Computed values

Crystal & Space group & Functional & net spin moment [μB per atom] \\
\hline
B2 PtSc & #221 & r²SCAN & 0.00 \\